| Formula | Space group | System | Method | Result |
|---|---|---|---|---|
| Sc10Sb3As3 | P-62m | P substituting for As, 1 in 6 | r²SCAN | a-axis lattice constant 8.184 angstrom; lattice parameter c 5.808 angstrom; average distance from the dopant site to its 11 nearest neighbors 2.998 angstrom; change in cell volume per atom -0.532 % |
| Ta₂Ti₃C₅ | #71 | (010) surface, 8.7 Å film | r²SCAN+D3(BJ)-ATM | DOS within ~0.2 eV of E_F 0.219 states/eV per atom |